Simulation summary

crystal, space group, case, method, remark, result
"amorphous mixed oxide of indium, gallium and zinc in the atomic proportions 5:1:3", -, "O atom (neighbours Zn at 1.88 Å (which has 4 O), Zn at 1.91 Å (4 O), In at 2.07 Å (5 O); 3.73 Å from the defect) at an O vacancy (charge 0; the missing O was bonded to 3 In; nearest metals In at 2.0 Å, Zn at 2.2 Å, In at 2.4 Å, In at 2.5 Å and In at 2.9 Å), 1 eV broadening, energy scale calibrated to ZnO's measured peak", r2SCAN with a full core hole, such values missed their lab check; a learned potential made the glass; the structure isn't a minimum in HSE06; it may ionize in a larger cell, photon energy at which the O K-edge absorption cross section first reaches 0.25 Mb 531.47 eV; O K-edge XAS centroid (528–548 eV) 538.56 eV; energy of the 1st of 3 peaks in the oxygen K-edge X-ray absorption spectrum 536.6 eV; O K-edge XAS peak position (peak 2 of 3) 540.0 eV; O K-edge XANES peak position (peak 3 of 3) 546.6 eV
"Si(nPr)(OMe)3 adsorbed on Si0.5Ge0.5(100)-(2×1), with one H on each dimer atom", -, "coverage 0.41 per nm², intact", r2SCAN+rVV10, not checked against measurements; one random arrangement of the alloy, ΔE_ads (negative means binding) -0.50 eV
α-quartz silica, "P3_221, no. 154", "point defect Fe_i, in its lowest form at each charge", DFT-r2SCAN, the supercell may bias an open shell's anisotropy; not checked against measurements, "linear strain dependence of the formation energy under in-plane biaxial tension on (001), defect charge +1, Fermi level pinned at the valence band edge -60 meV/%; strain derivative of the defect formation energy for uniaxial stress along [100] (tensile strain positive), charge state +1, E_F at the VBM, minimum over defect orientations -43 meV/%; formation energy change per unit tensile strain under [100] uniaxial stress, highest value over orientations, q = +1, E_F at the valence band maximum -16 meV/%"
"dissociative (e,2e) reaction of gas-phase WF3Cl3 leading to neutral WF3Cl2 and the Cl⁺ ion", -, -, B2GP-PLYP-D3(BJ)//ωB97X-D3(BJ), not checked against measurements, thermochemical threshold at 0 K 15.64 eV
aqueous cleavage of the Si-O bond of Si(CH2Cl)(OH)2-OSiH3 (a cluster model of a low-k film or a silane's monolayer) by water (helped by H3PO4), -, "3 further explicit waters, etchant at 1 mol/L, associative path", ωB97M-V/SMD//B3LYP-D4, this method missed its lab check, "activation free energy at 25 °C (largest rise from the reactants or any earlier minimum) 90.8 kJ mol⁻¹; log₁₀(k_TST/s⁻¹) per bond (25 °C, [etchant] = 1 M) -3.1; decimal logarithm of the second-order Eyring rate coefficient per bond in dm³ mol⁻¹ s⁻¹ at 25 °C and infinite dilution -3.1"
gas-phase reaction AlH2Et → AlH3 + C2H4, -, -, transition-state theory on r2SCAN-D4//PBE0-D3(BJ), not checked against measurements; the saddle lies below the separated products, base-10 logarithm of the high-pressure limiting rate constant (in s⁻¹) at 200 °C 1.0; base-10 logarithm of the high-pressure limiting rate constant (in s⁻¹) at 300 °C 3.0; base-10 logarithm of the high-pressure limiting rate constant (in s⁻¹) at 400 °C 4.4
wurtzite GaN doped with 4.17% La on the cation sites, -, "stress-free, one quasi-random Ga46La2N48 cell, uniform polarization reversal through the layered hexagonal structure", r2SCAN+rVV10, not checked against measurements, ΔE_sw (switching barrier) 469.0 meV per formula unit; total energy change on polarization reversal with the dopant configuration frozen 0.0 meV per formula unit; switched charge density along c divided by two (P_s) 131.0 μC/cm²
Cl_O in amorphous In-Ga-Zn-O (In:Ga:Zn = 1:3:2), -, "at an O site originally bonded to Ga at 1.84 Å, Ga at 1.85 Å, Zn at 1.99 Å", DD-PBE0, a learned potential made the glass; not checked against measurements; one site in one model; includes a lasting rearrangement of the glass, charge-state transition level (+/-) under the CBM 0.34 eV
indium gallium zinc oxide, "R3m, no. 160", "point defect P_In, ordered model, charge +2, no free-carrier scattering, 1e20 defects/cm³, averaged over directions", PBEsol (partly with r2SCAN force constants) + T-matrix and Boltzmann transport, "the same calculation in r2SCAN missed its lab check on dopants that give free carriers; the defect's scattering is probably a little low; the real, disordered material conducts heat much less well", LTC at 300 K with a 20 nm boundary MFP 4.57 W/(m·K); LTC at 300 K with a 100 nm boundary MFP 7.66 W/(m·K); LTC at 300 K with a 1000 nm boundary MFP 13.0 W/(m·K)
amorphous In-Zn-O with In:Zn = 5:1, -, "O atom (bonded to 4 In; 3.20 Å from the defect) at interstitial H (charge +1; as a hydroxyl; nearest metals In at 2.5 Å, In at 2.7 Å, In at 2.8 Å, In at 2.8 Å and In at 2.9 Å)", HSE06 on r2SCAN geometries, such values missed their lab check; a learned potential made the glass, oxygen-17 quadrupolar coupling C_Q -1.39 MHz
Al2O3/GaN(0001) stack, -, N atom (bonded to 3 Ga at 1.93 to 1.97 Å and 1 Al at 1.98 Å; 3.5 Å from the defect's centre; 0.8 Å into the GaN from the interface at the N face (000-1) of GaN) at interstitial H (charge +1; 2.3 Å into the GaN from the interface at the N face (000-1) of GaN) in a stack, r2SCAN ΔSCF on HSE06 geometries, atoms' shifts narrowly missed their lab check; one small model of the interface; the glass has partly ordered, ΔBE(N 1s) vs. the interior average of defect-free GaN 0.41 eV
hydrogenated a-SiCN containing 21 atom % H (Si46N32C26H28 supercell), -, "one NH3 molecule, at one cell's lowest site, centred 0.46 Å from the nearest atom of the undisturbed glass, closest contact H to N 1.43 Å", PBE0-D3(BJ) on r2SCAN+rVV10 geometries, "not checked against measurements; the glass is a bond-switching model; bonds of the glass change; for the intact gas, which may also react with the glass; counted from a lower form of the glass", "gas insertion energy E_ins (w.r.t. the free gas, negative for binding) -1.17 eV"
the aqueous cleavage of the Si-O bond of SiF3-OSi(CH3)3 (a cluster model of a silylated oxide or low-k film) by OH⁻, -, "3 further explicit waters, etchant at 1 mol/L, associative path", ωB97M-V/C-PCM//B3LYP-D4, "this method missed its lab check; in ωB97M-V/SMD it lies below a neighboring minimum, so is no barrier from that side", free energy of the Si–O bond-breaking transition state TS4 relative to the isolated reactants at 25 °C -18.2 kJ mol⁻¹
Al2Ti, "Cmmm, no. 65", "0.2 at.% excess Ti, with the a axis shorter than b", r2SCAN + dilute-defect thermodynamics, this method missed its lab check on diffusion in compounds; uses lower magnetic states in which it wasn't relaxed, "Q_eff (E_f + E_m) for diffusion via Ti vacancies, ∥ a, 300 °C 4.59 eV; Arrhenius activation energy of D_a for the Al antisite-vacancy pair at 300 °C, including defect formation and migration 6.68 eV; Arrhenius activation energy of D_a for the Ti antisite-vacancy pair at 300 °C, including defect formation and migration 2.58 eV"
freestanding (001)-oriented tetragonal Hf0.5Zr0.5O2 (P42/nmc) thin film with a thickness of 6 cation layers, -, "indexed on a 3.6 × 3.6 × 5.2 Å cell, Hf and Zr in alternate planes, bare", r2SCAN+rVV10, not checked against measurements; the k-mesh can miss a band edge, E_vac − E_CBM(bulk) averaged over both faces 3.41 eV
an intermediate of the gas-phase ligand exchange NiCl2 + BH3 → NiHCl + BH2Cl, -, "triplet, with both the old and the new bonds", r2SCAN-D4//ωB97X-D3(BJ), not checked against measurements, relative enthalpy at 298 K (vs. separated reactants) -139.6 kJ mol⁻¹
one Ne atom on free-standing monolayer h-BN with a single B vacancy, -, -, HSE06-D3(BJ) on r2SCAN+rVV10 geometries, r2SCAN+rVV10 missed its lab check on the few such cases measured, physisorption energy E_phys (negative if exothermic) -0.029 eV
"interstitial K atom in amorphous hydrogenated silicon carbonitride, a-SiCN:H, containing 21 at.% H", -, "charge +1, Fermi level at mid-gap, mean over cells' lowest sites", HSE06 on r2SCAN geometries, not checked against measurements; the glass is a bond-switching model; the guest binds to a flaw of the glass in some cells; the glass settled further in some cells, solution energy relative to a free K atom -1.73 eV
α-gallium(III) oxide, "R-3c, no. 167", "point defect Si_i, with the pure elements as reservoirs", rev-vdW-DF2 with HSE06 band edges, a lower state may be missing; an unsure finite-size correction; not checked against measurements, formation energy ΔE_f with the Fermi level at the center of the bandgap -2.13 eV; preferred defect charge q with the electron chemical potential at mid-gap 4 e
diamond cubic silicon, -, "point defect Mn_i, charge +2, spin 5/2, about Td symmetry, nucleus: Si with 4 Si at 2.35 Å, 4.82 Å from the atom with the most spin, mean of 4 alike", DFT-HSE06, the isotropic part lacks core polarization, ²⁹Si principal hyperfine coupling constant (smallest in magnitude) -1.64 MHz; ²⁹Si A-tensor principal component of second-largest magnitude -1.64 MHz; ²⁹Si principal hyperfine coupling constant of largest magnitude -3.54 MHz
gaseous PdO2⁺, -, "doublet, cation of: palladium dioxide", ωB97X-D3(BJ), -, harmonic normal-mode frequency no. 1 of 4 counted from the lowest 132 cm⁻¹; harmonic normal-mode frequency no. 2 of 4 counted from the lowest 135 cm⁻¹; harmonic normal-mode frequency no. 3 of 4 counted from the lowest 362 cm⁻¹; harmonic normal-mode frequency no. 4 of 4 counted from the lowest 560 cm⁻¹
bare Cu(111), -, "reaction Hf(NMe2)4 → Hf(NMe2)3* + NMe2* (Hf(NMe2)4 = tetrakis(dimethylamido)hafnium) at a full inhibitor layer of acetylacetone (enol) (bound by Hacac → C5H7O2* + ½ H2; 2.7 per nm²), less one molecule per cell,, 1.48 nm² cell", r2SCAN+rVV10, "the inhibitors move aside, over an unknown barrier", length of the reacting Hf–N bond in the transition-state structure 3.23 Å; length of the reacting Hf–Cu bond in the transition-state structure 2.74 Å; length of the reacting N–Cu bond in the transition-state structure 1.99 Å
bare TiN(100), -, "reaction [CH3O]* + Mo(PhEt)2 → [CH3O]Mo(PhEt)* + PhEt (Mo(PhEt)2 = bis(ethylbenzene)molybdenum) at a full inhibitor layer of trimethoxy(propyl)silane (bound by Si(nPr)(OMe)3 → SiC5H13O2* + CH3O*; 1.7 per nm²), less one molecule per cell,, 1.78 nm² cell, gas at 10 Pa", transition-state theory on rev-vdW-DF2//r2SCAN+rVV10, "not checked against measurements; from a constrained structure, not a true saddle; its electronic state is in doubt; with estimated vibrations", log10(k/s⁻¹) from the adsorbed state at 250 °C -10.6
unmodified α-Al2O3(0001) surface, -, "etch step (*F)2(*O)3AlF → the surface without it + AlF3(g) (AlF3 leaving; once the site has reacted with 3 HF), 1.37 nm² cell", HSE06-D3(BJ)//r2SCAN+rVV10, not checked against measurements; it's only for a move to another site; other bonds change too; the saddle may be that of another motion, "reverse barrier from the adsorbed products 2.55 eV; overall activation energy with desorption included, taken as the largest climb from any state to a later one 5.97 eV"
amorphous HfO2 surface at a coverage of 6.7 OH per nm², -, "C atom (bonded to H and 2 C; one of 4 alike) of intact adsorbed MgCp2, coverage 0.84 per nm²", r2SCAN ΔSCF on r2SCAN+rVV10 geometries, "not checked against measurements; one small patch, and a learned potential made the glass; partly dissociated, with a bond stretched by over 18%", "C 1s core-level shift with respect to C bound to H, 2 C and Mg in gas-phase magnesocene -2.22 eV; initial-state part of the C 1s shift (relative to C bonded to H, 2 C and Mg in gaseous MgCp2) -1.15 eV; final-state (screening) part of the C 1s shift (relative to C bonded to H, 2 C and Mg in gaseous MgCp2) -1.07 eV"
Zr2Rh, I4/mcm, r2SCAN structure, PBEsol + Boltzmann transport with a constant mean free path, the same calculation in r2SCAN missed its lab check; the lattice has imaginary phonons at 295 K in one or more functionals, "ordinary R_H (B ∥ a, B → 0, 295 K) 1.49 ×10⁻¹⁰ m³/C; low-field ordinary Hall coefficient R_H at 295 K for B ∥ c -2.05 ×10⁻¹⁰ m³/C; orientationally averaged weak-field ordinary Hall coefficient at 295 K 0.308 ×10⁻¹⁰ m³/C"
amorphous In-Ga-Zn oxide (In:Ga:Zn = 4:1:1), -, "H atom (of a hydroxyl; nearest O at 0.969 and 2.06 Å; its O has Ga at 1.91 Å (which has 4 O), In at 2.24 Å (6 O)) at interstitial H (charge -1; as a hydroxyl; nearest metals Ga at 2.4 Å, In at 2.6 Å, In at 2.7 Å, In at 2.8 Å and In at 3.2 Å)", LAK on r2SCAN geometries, "such values missed their lab check, which had only other elements; a learned potential made the glass; metals trap two of the electrons, and in HSE06 such forms are almost never as stable as charge +1; includes a lasting rearrangement of the glass", nuclear quadrupole coupling constant C_Q of ²H 0.285 MHz; electric-field-gradient (EFG) asymmetry η 0.05
SiCl3I* → SiCl2I* + Cl* on the Si-terminated NbSi2(10-12) surface, -, -, harmonic transition-state theory on rev-vdW-DF2, this method missed its lab check on barriers; further bonds break past the saddle, "decadic logarithm of the forward rate coefficient in s⁻¹ at 200 °C 8.0; decadic logarithm of the forward rate coefficient in s⁻¹ at 300 °C 8.9; decadic logarithm of the forward rate coefficient in s⁻¹ at 400 °C 9.5; log10(k_rev/s⁻¹) at 300 °C, per site at unit coverages -3.4; log10 of the reactive sticking coefficient at 300 °C -3.1"
Ba-substituted perovskite SrHfO3 (4 Ba on Sr sites per 8 formula units), -, "one quasi-random cell, stress-free, space group Pmm2, pseudocubic axes a ≤ b ≤ c", PBEsol on r2SCAN+rVV10 geometries, not checked against measurements, "⟨Z*_aa⟩ of Hf 5.78 e; avg. Hf Born effective charge (BEC, bb component) 5.78 e; ⟨Z*_cc⟩ of Hf 5.83 e; ⟨Z*_aa⟩ of O -2.80 e; avg. O Born effective charge (BEC, bb component) -2.80 e; ⟨Z*_cc⟩ of O -2.85 e"
[Ni(C2H3N3)(H2O)5]2+ (solvent: water), -, "octahedral, triplet, ligand bound by 1 ring N, protonated at ring N; ligand, in any protonation state: 1,2,3-triazole", B3LYP-D4/C-PCM with no outer waters, a structure keeps a stray imaginary mode, Ni–N_ring bond distance 2.057 Å; nickel–water bond length 2.098 Å
reaction Ru(chd)(CO)3* → Ru(cyclo[CH2CHCHCHCHCH])(CO)3* + H* on Ru(0001), -, "chd: 1,3-cyclohexadiene", r2SCAN+rVV10//rev-vdW-DF2, this method puts whole depositions too far uphill, ΔE_r (each adsorbed species calculated separately) -0.39 eV
LuAg4, I4/m, r2SCAN structure, DFT-PBEsol, -, ballistic conductance per unit area across the (001) plane 0.481 ×10¹⁵ S/m²; ballistic conductance per unit area across the (100) plane 0.443 ×10¹⁵ S/m²; ballistic conductance per unit area across the (110) plane 0.462 ×10¹⁵ S/m²; ballistic conductance per unit area across the (101) plane 0.502 ×10¹⁵ S/m²; ballistic conductance per unit area across the (111) plane 0.510 ×10¹⁵ S/m²